We ran r2SCAN on Ge (Fd-3m) with Te on 1.56% of the Ge sites (6.8×10²⁰ cm⁻³) (periodic array of neutral dopants, at the undoped r2SCAN lattice, no spin-orbit coupling, conduction band edge taken at L) (remark: not checked against measurements) and found that its doping-induced shift of the lowest level of the split conduction band edge is -0.389 eV, its spectral weight of the lowest CBM-derived level is 17 %, its E(2nd-lowest split CBM level, doped) − E_CBM(undoped) is -0.051 eV and its spectral weight of the second-lowest level of the split conduction band edge is 74 %. When the transition state of the gas-phase reaction CH3CH2OH + Si(OH)3(Si(OH)3) → SiH(OH)3 + Si(OH)3(OCH2CH3) (singlet path; second reactant: a molecular model of an oxygen vacancy, which is an Si-Si bond; surface modeled: silica) is calculated with ωB97X-D3(BJ), the H···O separation in the bond undergoing cleavage is 1.00 angstrom, the MBO of the breaking H–O bond is 0.78, the breaking Si-Si bond distance is 2.82 angstrom, the Mayer bond order (MBO) of the Si–Si bond being broken is 0.59, the d(H–Si) of the forming bond is 2.31 angstrom and the BO_Mayer(H–Si) of the forming bond is 0.19. When the splitting of surface-bound SiClN(C(CH3)(NCH3))(CH3) into surface-bound SiN(C(CH3)(NCH3))(CH3) and one chlorine adatom on the NiSi(111) face terminated by both nickel and silicon is calculated with harmonic transition-state theory on rev-vdW-DF2 (remark: this method missed its lab check on barriers; the surface itself rearranges), the log10(k_1/s⁻¹), forward step, T = 200 °C is 11.5, the log10(k_1/s⁻¹), forward step, T = 300 °C is 11.9, the log10(k_1/s⁻¹), forward step, T = 400 °C is 12.1 and the log10 of the site-normalized backward rate constant in s⁻¹ at unit coverages, 300 °C is 3.3. When Al(EtCp) adsorbed on Al/Ni-terminated NiAl(110) is calculated with optB88-vdW//rev-vdW-DF2 (remark: the same calculation in rev-vdW-DF2 missed its lab check), the adsorbate binding energy (negative = attractive) is -2.52 eV and the energy of formation from Al(s), CH4(g) and H2(g) is 5.20 eV. When SiMe2(NMe2)2 adsorbed on Co(0001), with a full layer of H in fcc hollows (molecular adsorption, coverage 1.19 nm⁻²) is calculated with r2SCAN+rVV10 (remark: not checked against measurements; at best metastable, as a reacted form is lower in r2SCAN+rVV10), the electronic adsorption energy ΔE_ads, exothermic negative is -0.66 eV. When the reaction N-H* + Hf(NEtMe)4 → N-Hf(NEtMe)3* + HNEtMe (Hf(NEtMe)4 = tetrakis(ethylmethylamido)hafnium) at a full inhibitor layer of butanal (bound by butanal → C4H8O*; 0.9 per nm²) on amorphous Si3N4 with 4.3 NH2 and 4.3 NH per nm² (1.16 nm² cell, gas at 10 Pa) is calculated with transition-state theory on rev-vdW-DF2//r2SCAN+rVV10 (remark: not checked against measurements; its edge-sharing tetrahedra may be unusually reactive; one patch of a glass that a learned potential made; the slab has a lower form; with estimated vibrations), the common logarithm of the rate coefficient for the reverse process (per second) at 250 °C is 8.3 and the log10 of the reaction probability per surface collision at 250 °C is -4.9. We ran PBEsol on La2O3 (#164) (A-type structure, in tension along [10-10], other stresses relaxed) and found that its true stress at 1% tensile strain is 0.88 GPa, its true stress at 2.5% tensile strain is 2.12 GPa, its true stress at 5% tensile strain is 3.86 GPa, its true stress at 7.5% tensile strain is 5.38 GPa, its true stress at 10% tensile strain is 6.73 GPa and its true stress at 12.5% tensile strain is 8.02 GPa. We ran HSE06 + one-dimensional multiphonon theory on an interstitial N atom in monoclinic HfO2 (#14) (total spin moment of 1 μB in the -2 charge state and 0 μB in the -3 charge state) (remark: one charge is never the lowest (negative U); the same atoms are lower as another defect; the carrier changes its orbital on the way; depends on where the coupling is taken; such values missed their lab check badly, and real capture can be far faster) and found that its electron trapping cross-section at room temperature, direct multiphonon mechanism, trap charge -2 before capture is 6.8e-24 cm², its electron trapping cross-section at 450 K, direct multiphonon mechanism, trap charge -2 before capture is 6.7e-23 cm², its electron capture coefficient C_n at room temperature by direct multiphonon capture, initial charge state -2 is 6.3e-17 cm³/s and its activation energy of the electron capture cross-section near 300 K, charge state -2 is 0.15 eV. When a (001) superlattice of perovskite SrTiO3 and SrSnO3 (1 and 1 cation planes in turn, stress-free, space group P1, pseudocubic axes a ≤ b) is calculated with LDA (remark: the same calculation in r2SCAN+rVV10 missed its lab check; functionals disagree on how polar it is; the cell is polar, so this may be a frozen ferroelectric's response; its symmetry isn't settled; omits the quantum motion that keeps real SrTiO3 non-polar), the soft TO mode frequency for E ∥ a is 60 cm^-1, the frequency of the soft mode polarized along b is 33 cm^-1, the soft-mode frequency ω_s in the c direction is 33 cm^-1, the a-axis soft-mode contribution normalized to the a-axis ionic dielectric constant is 0.93, the proportion of the ionic dielectric response along b arising from the soft phonon is 0.90 and the relative weight of the soft mode in the phonon part of the permittivity (E ∥ c) is 0.13. When monoclinic P21/c ZrO2 with 6.25% cation-site La doping and 1.56% of O sites vacant for charge compensation (Zr30La2O63 SQS supercell, one configuration, matched to the polar phase's (111) plane at +1% biaxial strain, own lowest-energy orientation) is calculated with r2SCAN+rVV10, the Z*(La), mean is 4.35 e, the Z*(Zr), mean is 5.30 e and the Z*(O), mean is -2.66 e. When the aqueous conversion of [TeO2(OH)4]²⁻ (octahedral, singlet) to [TeO4]²⁻ (tetrahedral, singlet) (balanced with H2O(l)) is calculated with ωB97M-V/SMD//B3LYP-D4 with 12 explicit outer waters and a learned potential's vibrations (remark: not checked against measurements; unsure by about 10 kJ/mol), the standard free energy change ΔG° at 25 °C is 22.0 kJ/mol. When the reaction O-H* + Mo(NtBu)2(NMe2)2 → O-Mo(NtBu)2(NMe2)* + HNMe2 (Mo(NtBu)2(NMe2)2 = bis(tert-butylimido)bis(dimethylamido)molybdenum) at a full inhibitor layer of acetylacetone (enol) (bound by Hacac + OH* → C5H7O2* + H2O; 3.6 per nm²) on amorphous Al2O3 surface bearing 7.2 OH groups per nm² (surface cell area 1.11 nm², p = 10 Pa) is calculated with transition-state theory on HSE06-D3(BJ)//r2SCAN+rVV10 (remark: not checked against measurements; a surface atom is drawn up, over an unknown barrier; an unconfirmed saddle; one patch of a glass that a learned potential made; the slab has a lower form; with estimated vibrations), the common logarithm of the rate coefficient for the reverse process (per second) at 250 °C is 9.4 and the log10 of the reaction probability per surface collision at 250 °C is -20.0. We ran B2GP-PLYP-D3(BJ)//ωB97X-D3(BJ) on the gas-phase dissociative electron attachment e⁻ + Ir(acac)(C2H4) → Ir(C2H4) + acac⁻ (acac: acetylacetonato) (remark: not checked against measurements) and found that its thermochemical threshold at 0 K is 0.98 eV. When gaseous CF2CFCF2⁺ (singlet, cation of: pentafluoroallyl radical) is calculated with ωB97X-D3(BJ), the minimum Hirshfeld charge on a single F atom is 0.01 e, the highest q_Hirshfeld among the F atoms is 0.09 e, the minimum Hirshfeld charge on a single C atom is 0.03 e and the highest q_Hirshfeld among the C atoms is 0.32 e. When the reaction [C5H14NSi]* + Hf(NMe2)4 → NMe2* + [C5H14NSi]Hf(NMe2)3* (Hf(NMe2)4 = tetrakis(dimethylamido)hafnium) at a full inhibitor layer of (dimethylamino)trimethylsilane (bound by SiMe3(NMe2) → SiC5H14N* + ½ H2; 1.8 per nm²) on bare Pt(111) (1.67 nm² cell, gas at 10 Pa) is calculated with transition-state theory on optB88-vdW//r2SCAN+rVV10 (remark: not checked against measurements; with estimated vibrations), the log10[k(250 °C)/s⁻¹] for the adsorbed precursor state reacting is -6.3. We ran r2SCAN on an In atom (bonded to 6 O; 3.70 Å from the defect) at an O vacancy (charge +2; the missing O was bonded to 3 In and 1 Zn; nearest metals In at 2.1 Å, Zn at 2.2 Å, In at 2.4 Å, In at 2.9 Å and Ga at 3.0 Å) in InGaZnO4 (amorphous) (remark: not checked against measurements; a learned potential made the glass; without the cell's charged background, about 0.2 eV higher per unit of positive charge; with the core hole its sign may differ) and found that its In 1s binding energy shift in the initial-state approximation, relative to the In mean in the pristine film is 0.01 eV and its initial-state In 1s core-level shift (CLS) from the same atom's binding energy in the pristine structure is -0.02 eV.